{"compound": "C8O4Se2", "space_group": "Pca21", "system": "at the lattice parameters of C8O4S2", "method": "revPBE0+SOC", "calculated min. direct gap [eV]": 2.815}
{"compound": "HfZr2SiC4", "space_group": "P3m1", "system": "pressurized to 10 GPa", "method": "SevenNet-l3i5 (machine-learned potential)", "volume [Å^3/atom]": 14}
{"compound": "AuCuO (gold copper oxide)", "space_group": "Cmcm", "method": "PBEsol", "remark": "without LO-TO splitting", "highest-frequency Γ mode without LO–TO splitting [cm^-1]": 636}
{"compound": "Pd-Au-Cd compound Pd6Au5Cd", "space_group": "P2/m", "method": "MACE-MPA-0 (machine-learned potential)", "remark": "without LO-TO splitting", "highest-frequency Γ mode without LO–TO splitting [cm^-1]": 169}
{"compound": "corundum-type diindium trioxide", "space_group": "R-3c", "system": "shear strain of +4.5% between the [1-100] and [11-20] directions", "method": "r²SCAN", "energy difference ΔE with respect to the unstrained lattice [meV per atom]": 5.756, "shearing stress [GPa]": 3.164}
{"compound": "BaSrYFeO6", "space_group": "F-43m", "method": "MACE-MPA-0 (machine-learned potential)", "K_0 [GPa]": 110}
{"compound": "CdBeZn2S4 (cadmium beryllium zinc sulfide)", "space_group": "I-42m", "method": "r²SCAN", "median optical transition energy [eV]": 6.844}
{"compound": "InSnTe (indium tin telluride)", "space_group": "R-3m", "method": "r2SCAN+D3(BJ)", "remark": "doubtful: the gap is so narrow that the bands may be crossed or inverted", "calculated electronic band gap [eV]": 0.1}
{"compound": "ordered TiTa0.5Nb2.5", "space_group": "P42/mmc", "system": "at the lattice parameters of Ti2TaMo5", "method": "N12", "mean density of states in a window of roughly ±0.4 eV centred on E_F [states/eV per atom]": 1.424}
{"compound": "C12H12O4", "space_group": "C2/m", "method": "PET-OMat-S+D3(BJ) (machine-learned potential)", "remark": "doubtful: it relaxed to a cell whose proportions differ from the given one's by over 8%", "min. optical phonon freq. at Γ (imag. as negative) [cm^-1]": 71.73}
{"compound": "C6H4BrNO3", "space_group": "P21/c", "system": "pressurized to 2 GPa", "method": "r2SCAN+rVV10", "remark": "doubtful", "hole eff. mass (directional harmonic avg.) [mₑ]": 1.041}
{"compound": "C10H3Br2Cl2IN2", "space_group": "P1", "method": "r2SCAN+D3(BJ)", "distance from N to its farthest first-shell neighbor [Å]": 1.334}